YScInN3 in Imm2 | DFT-r2SCAN | conduction-band effective mass: 0.42 m₀
Ba2GaO3Cl in P4/nmm | WC | conduction-band effective mass: 0.35 m₀